{"formula": "Mo2PmCsO8", "sg": "P-3m1", "xc": "DFT-r2SCAN", "remark": "4f levels left out", "distance to the convex hull [meV/atom]": 42, "ρ [g/cm³]": 3.73}
{"formula": "In2Co2La7", "sg": "Cmmm", "xc": "DFT-r2SCAN", "bandwidth of hyperbolic dispersion [eV]": 0.00, "average interband ε₂ between 800 and 2500 nm": 32}
{"formula": "Ac2MnN4", "sg": "P21/m", "xc": "DFT-r2SCAN", "net magnetization [Bohr magnetons per atom]": 0.14}
{"formula": "Zn5AuCa", "sg": "Pnma", "xc": "DFT-r2SCAN", "avg. Bader vol. (Ca) [Å3]": 13.3, "avg. Bader vol. (Au) [Å3]": 24.9, "avg. Bader vol. (Zn) [Å3]": 15.3}
{"formula": "InZr2B2", "sg": "Cmmm", "xc": "DFT-r2SCAN", "electric field gradient (EFG) Vzz at zirconium nuclei [×10²¹ V/m²]": 4.73, "Zr-site field-gradient asymmetry parameter": 0.50, "size of the Zr NMR quadrupolar coupling CQ [MHz]": 20.1, "highest nuclear quadrupole resonance frequency of zirconium [MHz]": 5.78, "electric field gradient (EFG) Vzz at indium nuclei [×10²¹ V/m²]": -4.38, "In-site field-gradient asymmetry parameter": 0.43}
{"formula": "Pd2O2F3", "sg": "C2/c", "xc": "DFT-r2SCAN", "elastic stiffness C11 [GPa]": 213, "elastic stiffness C12 [GPa]": 96.1, "elastic stiffness C13 [GPa]": 83.8, "elastic stiffness C22 [GPa]": 146, "elastic stiffness C23 [GPa]": 93.5, "elastic stiffness C33 [GPa]": 158}
{"formula": "IrCa2O4", "sg": "Pbca", "xc": "DFT-r2SCAN", "formation energy [eV per atom]": -2.24}
{"formula": "CuK2AsBr6", "sg": "Fm-3m", "xc": "DFT-HSE06", "theoretical electronic band gap [eV]": 0.92}